We ran r²SCAN on a Ga atom (bonded to 4 O; 4.00 Å from the defect) at interstitial H (charge -1; as H on metal; nearest metals In at 1.9 Å, In at 2.1 Å, Ga at 2.8 Å, In at 3.0 Å and Ga at 3.0 Å) in amorphous indium gallium zinc oxide with an atomic ratio of In:Ga:Zn = 1:4:1 (remark: not checked against measurements; a learned potential made the glass; usually not the lowest form at this charge; without the cell's charged background, about 0.2 eV higher per unit of positive charge; with the core hole its sign may differ) and found that its ΔEB(Ga 1s, initial state) with respect to the pristine-film Ga average is -0.20 eV and its initial-state Ga 1s core-level binding energy shift relative to the same atom in the defect-free structure is -0.29 eV.
When a Ga atom (neighbours O at 1.87, 1.89 and 1.94 Å; H at 1.54 Å; nearest metal Ga at 3.04 Å; 1.54 Å from the defect) at an O vacancy with one H 2.0 Å away (charge -1; as H on metal; the missing O was bonded to 3 Ga; the metals nearest to the vacant site are Ga at 1.2 Å, Ga at 1.5 Å, Ga at 2.9 Å, Ga at 3.3 Å and Ga at 3.5 Å) in Ga-Zn-O in the amorphous phase (Ga:Zn at. ratio 5:1) is calculated with r²SCAN (remark: not checked against measurements; a learned potential made the glass; metals trap two of the electrons; includes a lasting rearrangement of the glass; without the cell's charged background, about 0.2 eV higher per unit of positive charge; with the core hole its sign may differ), the ΔEB(Ga 1s, initial state) with respect to the pristine-film Ga average is 0.09 eV and the initial-state Ga 1s core-level binding energy shift relative to the same atom in the defect-free structure is -0.53 eV.
We ran r²SCAN on a Ga atom (bonded to 4 O; 3.98 Å from the defect) at interstitial H (charge -1; as a hydroxyl; nearest metals Ga at 2.5 Å, Zn at 2.6 Å, Ga at 2.7 Å, Zn at 2.7 Å and Zn at 2.7 Å) in Ga-Zn-O in the amorphous phase (Ga:Zn at. ratio 1:2) (remark: not checked against measurements; a learned potential made the glass; metals trap two of the electrons, and in HSE06 such forms are almost never as stable as charge +1; without the cell's charged background, about 0.2 eV higher per unit of positive charge; with the core hole its sign may differ) and found that its ΔEB(Ga 1s, initial state) with respect to the pristine-film Ga average is -0.35 eV and its initial-state Ga 1s core-level binding energy shift relative to the same atom in the defect-free structure is -0.04 eV.
When a Ga atom (bonded to 4 O; 3.75 Å from the defect) at an O vacancy (charge 0; the missing O was bonded to 1 Ga and 3 Zn; nearest metals Ga at 1.4 Å, Zn at 1.7 Å, Zn at 1.8 Å, Zn at 2.5 Å and Zn at 3.5 Å) in amorphous indium gallium zinc oxide with an atomic ratio of In:Ga:Zn = 1:3:6 is calculated with r²SCAN (remark: not checked against measurements; a learned potential made the glass; with the core hole its sign may differ), the ΔEB(Ga 1s, initial state) with respect to the pristine-film Ga average is 0.09 eV and the initial-state Ga 1s core-level binding energy shift relative to the same atom in the defect-free structure is 0.06 eV.
When a Ga atom (bonded to 4 O; 3.85 Å from the defect) at an O vacancy with one H 3.0 Å away (charge -1; as H on metal; the missing O was bonded to 1 In and 2 Zn; the metals nearest to the vacant site are In at 1.5 Å, Zn at 1.7 Å, Zn at 2.6 Å, Ga at 3.1 Å and Zn at 3.1 Å) in amorphous indium gallium zinc oxide with an atomic ratio of In:Ga:Zn = 1:1:4 is calculated with r²SCAN (remark: not checked against measurements; a learned potential made the glass; metals trap two of the electrons, and in HSE06 such forms are almost never as stable as charge +1; without the cell's charged background, about 0.2 eV higher per unit of positive charge; with the core hole its sign may differ), the ΔEB(Ga 1s, initial state) with respect to the pristine-film Ga average is -0.49 eV and the initial-state Ga 1s core-level binding energy shift relative to the same atom in the defect-free structure is 0.04 eV.
We ran r²SCAN on a Ga atom (bonded to 4 O; 3.30 Å from the defect) at an O vacancy (charge +2; the missing O was bonded to 1 In and 2 Ga; nearest metals Ga at 1.9 Å, In at 2.2 Å, Ga at 2.3 Å, Ga at 3.2 Å and Ga at 3.3 Å) in In-Ga-O in the amorphous phase (In:Ga at. ratio 1:5) (remark: not checked against measurements; a learned potential made the glass; without the cell's charged background, about 0.2 eV higher per unit of positive charge; with the core hole its sign may differ) and found that its ΔEB(Ga 1s, initial state) with respect to the pristine-film Ga average is -0.19 eV and its initial-state Ga 1s core-level binding energy shift relative to the same atom in the defect-free structure is -0.08 eV.
When a Ga atom (bonded to 4 O; 3.39 Å from the defect) at an O vacancy holding one H (charge +1; as H on metal; the missing O was bonded to 1 Ga and 3 Zn; nearest metals Ga at 1.8 Å, Zn at 2.1 Å, Zn at 2.4 Å, Zn at 2.5 Å and In at 3.2 Å) in amorphous In-Ga-Zn oxide (In:Ga:Zn = 3:2:1) is calculated with r²SCAN (remark: not checked against measurements; a learned potential made the glass; without the cell's charged background, about 0.2 eV higher per unit of positive charge; with the core hole its sign may differ), the ΔEB(Ga 1s, initial state) with respect to the pristine-film Ga average is -0.18 eV and the initial-state Ga 1s core-level binding energy shift relative to the same atom in the defect-free structure is 0.10 eV.
We ran r²SCAN on a Ga atom (bonded to 5 O; 3.88 Å from the defect) at interstitial H (charge -1; as H on metal; nearest metals Ga at 1.7 Å, Zn at 1.7 Å, Ga at 2.5 Å, In at 3.5 Å and In at 3.6 Å) in amorphous indium gallium zinc oxide with an atomic ratio of In:Ga:Zn = 2:3:1 (remark: not checked against measurements; a learned potential made the glass; usually not the lowest form at this charge; includes a lasting rearrangement of the glass; without the cell's charged background, about 0.2 eV higher per unit of positive charge; with the core hole its sign may differ) and found that its ΔEB(Ga 1s, initial state) with respect to the pristine-film Ga average is 0.12 eV and its initial-state Ga 1s core-level binding energy shift relative to the same atom in the defect-free structure is 0.29 eV.
When a Ga atom (bonded to 5 O; 3.77 Å from the defect) at an O vacancy with one H 2.8 Å away (charge -1; as H on metal; the missing O was bonded to 3 In; the metals nearest to the vacant site are In at 1.6 Å, In at 1.8 Å, In at 2.3 Å, In at 3.2 Å and Ga at 3.6 Å) in amorphous indium gallium zinc oxide with an atomic ratio of In:Ga:Zn = 3:1:1 is calculated with r²SCAN (remark: not checked against measurements; a learned potential made the glass; it may ionize in a larger cell; metals trap two of the electrons, and in HSE06 such forms are almost never as stable as charge +1; without the cell's charged background, about 0.2 eV higher per unit of positive charge; with the core hole its sign may differ), the ΔEB(Ga 1s, initial state) with respect to the pristine-film Ga average is -0.05 eV and the initial-state Ga 1s core-level binding energy shift relative to the same atom in the defect-free structure is -0.29 eV.
When a Ga atom (with a share of the trapped electrons; neighbours O at 1.88, 1.92 and 2.06 Å; nearest metal Ga at 2.54 Å; 1.38 Å from the defect) at an O vacancy holding one H (charge -1; as H on metal; the missing O was bonded to 3 Ga; nearest metals Ga at 1.4 Å, Ga at 1.5 Å, Ga at 2.6 Å, Ga at 2.8 Å and Ga at 3.4 Å) in amorphous-phase Ga2O3 is calculated with r²SCAN (remark: not checked against measurements; a learned potential made the glass; the structure isn't a minimum in HSE06; metals trap two of the electrons; without the cell's charged background, about 0.2 eV higher per unit of positive charge; with the core hole its sign may differ), the ΔEB(Ga 1s, initial state) with respect to the pristine-film Ga average is 0.09 eV and the initial-state Ga 1s core-level binding energy shift relative to the same atom in the defect-free structure is 0.17 eV.
We ran r²SCAN on a Ga atom (bonded to 4 O; 2.79 Å from the defect) at an O vacancy (charge +2; the missing O was bonded to 1 Ga and 2 Zn; nearest metals Zn at 2.5 Å, Zn at 2.5 Å, Ga at 2.8 Å, Ga at 3.1 Å and Ga at 3.4 Å) in Ga-Zn-O in the amorphous phase (Ga:Zn at. ratio 1:1) (remark: not checked against measurements; a learned potential made the glass; includes a lasting rearrangement of the glass; without the cell's charged background, about 0.2 eV higher per unit of positive charge; with the core hole its sign may differ) and found that its ΔEB(Ga 1s, initial state) with respect to the pristine-film Ga average is 0.52 eV and its initial-state Ga 1s core-level binding energy shift relative to the same atom in the defect-free structure is 0.34 eV.
When a Ga atom (neighbours O at 1.83, 1.85 and 1.94 Å; H at 1.58 Å; nearest metal Ga at 2.95 Å; 1.58 Å from the defect) at interstitial H (charge -1; as H on metal; nearest metals Ga at 1.6 Å, Zn at 2.1 Å, Zn at 2.8 Å, Ga at 2.9 Å and Zn at 3.5 Å) in amorphous Ga-Zn oxide (Ga:Zn = 2:1) is calculated with r²SCAN (remark: not checked against measurements; a learned potential made the glass; usually not the lowest form at this charge; includes a lasting rearrangement of the glass; without the cell's charged background, about 0.2 eV higher per unit of positive charge; with the core hole its sign may differ), the ΔEB(Ga 1s, initial state) with respect to the pristine-film Ga average is -0.08 eV and the initial-state Ga 1s core-level binding energy shift relative to the same atom in the defect-free structure is -0.50 eV.
When a Ga atom (with a share of the trapped electrons; neighbours O at 1.89, 1.90 and 1.91 Å; nearest metal Zn at 2.59 Å; 1.6 Å from the defect) at an O vacancy with one H 2.5 Å away (charge -1; as H on metal; the missing O was bonded to 1 Ga and 3 Zn; the metals nearest to the vacant site are Ga at 1.6 Å, Zn at 1.6 Å, Zn at 1.7 Å, Zn at 2.5 Å and Ga at 3.2 Å) in Ga-Zn-O in the amorphous phase (Ga:Zn at. ratio 1:5) is calculated with r²SCAN (remark: not checked against measurements; a learned potential made the glass; metals trap two of the electrons, and in HSE06 such forms are almost never as stable as charge +1; without the cell's charged background, about 0.2 eV higher per unit of positive charge; with the core hole its sign may differ), the ΔEB(Ga 1s, initial state) with respect to the pristine-film Ga average is 0.32 eV and the initial-state Ga 1s core-level binding energy shift relative to the same atom in the defect-free structure is 0.08 eV.
When a Ga atom (bonded to 5 O; 3.70 Å from the defect) at an O vacancy with one H 4.4 Å away (charge +1; as H on metal; the missing O was bonded to 2 Ga and 1 Zn; the metals nearest to the vacant site are Ga at 1.8 Å, Ga at 2.0 Å, Zn at 2.7 Å, Zn at 2.9 Å and Zn at 3.2 Å) in amorphous InGaZnO4 (cooled at 3 K/ps) is calculated with r²SCAN (remark: not checked against measurements; a learned potential made the glass; without the cell's charged background, about 0.2 eV higher per unit of positive charge; with the core hole its sign may differ), the ΔEB(Ga 1s, initial state) with respect to the pristine-film Ga average is 0.17 eV and the initial-state Ga 1s core-level binding energy shift relative to the same atom in the defect-free structure is -0.16 eV.
We ran r²SCAN on a Ga atom (bonded to 4 O; 3.40 Å from the defect) at an O vacancy holding one H (charge -1; as H on metal; the missing O was bonded to 2 In, 1 Ga and 1 Zn; nearest metals In at 1.7 Å, Ga at 1.8 Å, Zn at 2.3 Å, In at 2.5 Å and Zn at 3.8 Å) in amorphous indium gallium zinc oxide with an atomic ratio of In:Ga:Zn = 4:1:1 (remark: not checked against measurements; a learned potential made the glass; metals trap two of the electrons, and in HSE06 such forms are almost never as stable as charge +1; without the cell's charged background, about 0.2 eV higher per unit of positive charge; with the core hole its sign may differ) and found that its ΔEB(Ga 1s, initial state) with respect to the pristine-film Ga average is -0.06 eV and its initial-state Ga 1s core-level binding energy shift relative to the same atom in the defect-free structure is 0.03 eV.
When a Ga atom (bonded to 5 O; 3.39 Å from the defect) at an O vacancy holding one H (charge -1; as H on metal; the missing O was bonded to 2 In and 2 Zn; nearest metals Zn at 1.8 Å, In at 1.9 Å, In at 1.9 Å, Zn at 2.5 Å and Zn at 3.1 Å) in amorphous indium gallium zinc oxide with an atomic ratio of In:Ga:Zn = 5:1:6 is calculated with r²SCAN (remark: not checked against measurements; a learned potential made the glass; the structure isn't a minimum in HSE06; metals trap two of the electrons, and in HSE06 such forms are almost never as stable as charge +1; without the cell's charged background, about 0.2 eV higher per unit of positive charge; with the core hole its sign may differ), the ΔEB(Ga 1s, initial state) with respect to the pristine-film Ga average is 0.26 eV and the initial-state Ga 1s core-level binding energy shift relative to the same atom in the defect-free structure is 0.14 eV.
We ran r²SCAN on a Ga atom (bonded to 5 O; 3.33 Å from the defect) at an O vacancy (charge 0; the missing O was bonded to 3 In and 1 Zn; nearest metals Zn at 1.9 Å, In at 1.9 Å, In at 2.1 Å, In at 2.3 Å and Ga at 3.3 Å) in amorphous indium gallium zinc oxide with an atomic ratio of In:Ga:Zn = 2:1:3 (remark: not checked against measurements; a learned potential made the glass; with the core hole its sign may differ) and found that its ΔEB(Ga 1s, initial state) with respect to the pristine-film Ga average is 0.23 eV and its initial-state Ga 1s core-level binding energy shift relative to the same atom in the defect-free structure is 0.06 eV.
We ran r²SCAN on a Ga atom (neighbours O at 1.80, 1.82, 1.84 and 1.94 Å; nearest metal In at 3.01 Å; 2.23 Å from the defect) at an O vacancy (charge +2; the missing O was bonded to 3 In and 1 Ga; nearest metals Ga at 2.2 Å, In at 2.3 Å, In at 2.8 Å and Ga at 3.9 Å) in amorphous indium gallium zinc oxide with an atomic ratio of In:Ga:Zn = 10:1:1 (remark: not checked against measurements; a learned potential made the glass; includes a lasting rearrangement of the glass; without the cell's charged background, about 0.2 eV higher per unit of positive charge; with the core hole its sign may differ) and found that its ΔEB(Ga 1s, initial state) with respect to the pristine-film Ga average is 0.36 eV and its initial-state Ga 1s core-level binding energy shift relative to the same atom in the defect-free structure is 0.33 eV.
We ran r²SCAN on a Ga atom (neighbours O at 1.87, 1.90, 1.98, 2.00 and 2.09 Å; nearest metal In at 3.08 Å; 2.7 Å from the defect) at interstitial H (charge +1; as a hydroxyl; nearest metals Ga at 2.3 Å, In at 2.4 Å, In at 2.6 Å, Ga at 2.7 Å and In at 2.9 Å) in In-Ga-O in the amorphous phase (In:Ga at. ratio 1:2) (remark: not checked against measurements; a learned potential made the glass; without the cell's charged background, about 0.2 eV higher per unit of positive charge; with the core hole its sign may differ) and found that its ΔEB(Ga 1s, initial state) with respect to the pristine-film Ga average is -0.04 eV and its initial-state Ga 1s core-level binding energy shift relative to the same atom in the defect-free structure is 0.24 eV.
When a Ga atom (with a share of the trapped electrons; neighbours O at 1.90, 1.98 and 2.07 Å; nearest metal Zn at 2.58 Å; 1.57 Å from the defect) at an O vacancy holding one H (charge -1; as H on metal; the missing O was bonded to 1 In, 1 Ga and 1 Zn; nearest metals Ga at 1.6 Å, Zn at 1.7 Å, In at 2.5 Å, Zn at 3.2 Å and Ga at 3.2 Å) in amorphous indium gallium zinc oxide with an atomic ratio of In:Ga:Zn = 1:2:1 is calculated with r²SCAN (remark: not checked against measurements; a learned potential made the glass; metals trap two of the electrons, and in HSE06 such forms are almost never as stable as charge +1; without the cell's charged background, about 0.2 eV higher per unit of positive charge; with the core hole its sign may differ), the ΔEB(Ga 1s, initial state) with respect to the pristine-film Ga average is -0.01 eV and the initial-state Ga 1s core-level binding energy shift relative to the same atom in the defect-free structure is -0.18 eV.
When a Ga atom (bonded to 4 O; 3.96 Å from the defect) at interstitial H (charge +1; as a hydroxyl; nearest metals Ga at 2.4 Å, Ga at 2.7 Å, In at 2.8 Å, In at 2.8 Å and In at 2.8 Å) in In-Ga-O in the amorphous phase (In:Ga at. ratio 1:1) is calculated with r²SCAN (remark: not checked against measurements; a learned potential made the glass; without the cell's charged background, about 0.2 eV higher per unit of positive charge; with the core hole its sign may differ), the ΔEB(Ga 1s, initial state) with respect to the pristine-film Ga average is 0.44 eV and the initial-state Ga 1s core-level binding energy shift relative to the same atom in the defect-free structure is 0.02 eV.
When a Ga atom (bonded to 4 O; 3.44 Å from the defect) at an O vacancy holding one H (charge -1; as H on metal; the missing O was bonded to 2 In, 1 Ga and 1 Zn; nearest metals Ga at 2.1 Å, In at 2.2 Å, Zn at 2.2 Å, In at 2.4 Å and Zn at 3.2 Å) in amorphous indium gallium zinc oxide with an atomic ratio of In:Ga:Zn = 1:3:2 is calculated with r²SCAN (remark: not checked against measurements; a learned potential made the glass; it may ionize in a larger cell; metals trap two of the electrons, and in HSE06 such forms are almost never as stable as charge +1; without the cell's charged background, about 0.2 eV higher per unit of positive charge; with the core hole its sign may differ), the ΔEB(Ga 1s, initial state) with respect to the pristine-film Ga average is -0.09 eV and the initial-state Ga 1s core-level binding energy shift relative to the same atom in the defect-free structure is -0.10 eV.
We ran r²SCAN on a Ga atom (bonded to 5 O; 3.58 Å from the defect) at interstitial H (charge -1; as a hydroxyl; nearest metals In at 2.6 Å, In at 2.6 Å, In at 2.8 Å, In at 2.9 Å and In at 3.3 Å) in In-Ga-O in the amorphous phase (In:Ga at. ratio 2:1) (remark: not checked against measurements; a learned potential made the glass; metals trap two of the electrons, and in HSE06 such forms are almost never as stable as charge +1; without the cell's charged background, about 0.2 eV higher per unit of positive charge; with the core hole its sign may differ) and found that its ΔEB(Ga 1s, initial state) with respect to the pristine-film Ga average is -0.45 eV and its initial-state Ga 1s core-level binding energy shift relative to the same atom in the defect-free structure is -0.03 eV.
When a Ga atom (bonded to 5 O; 2.50 Å from the defect) at interstitial H (charge +1; as a hydroxyl; nearest metals In at 2.5 Å, In at 2.5 Å, Ga at 2.5 Å, Ga at 2.5 Å and In at 2.9 Å) in amorphous In-Ga-Zn oxide (In:Ga:Zn = 2:1:1) is calculated with r²SCAN (remark: not checked against measurements; a learned potential made the glass; without the cell's charged background, about 0.2 eV higher per unit of positive charge; with the core hole its sign may differ), the ΔEB(Ga 1s, initial state) with respect to the pristine-film Ga average is 0.42 eV and the initial-state Ga 1s core-level binding energy shift relative to the same atom in the defect-free structure is 0.11 eV.